DD-PBE0 on HSE06 geometries predicts that F on C's site next to a vacancy of Si in 4H-SiC (space group P63mc) (4H polytype, charge 0, spin 1/2, on the hexagonal site of C and the quasi-cubic site of Si, about C1 symmetry, nucleus: C with 3 Si at 1.83 Å, with the most spin) has a ¹³C Fermi contact term a of 98.5 MHz, a b(¹³C) (where A∥ = a + 2b) of 50.4 MHz and a spin density integrated over the atom's Voronoi cell of 0.572 electrons. PBEsol on HSE06 geometries predicts that the (C_i–C_i) defect complex in diamond (carbon) (charge -1, spin 1/2, about C1 symmetry, nucleus: C with 3 C at 1.28 to 1.38 Å, part of the defect, 2.4 Å from the atom with the most spin) has a ¹³C Fermi contact term a of 1.96 MHz, a b(¹³C) (where A∥ = a + 2b) of 4.36 MHz and a spin density integrated over the atom's Voronoi cell of 0.031 electrons. DD-PBE0 on HSE06 geometries predicts that the (C_N–V_N) defect complex in sinoite (disilicon dinitride oxide) (charge -1, spin 1/2, about C1 symmetry, nucleus: C with 3 Si at 1.76 Å, part of the defect, 3.06 Å from the atom with the most spin) has a ¹³C Fermi contact term a of -4.18 MHz, a b(¹³C) (where A∥ = a + 2b) of -0.49 MHz and a spin density integrated over the atom's Voronoi cell of -0.004 electrons.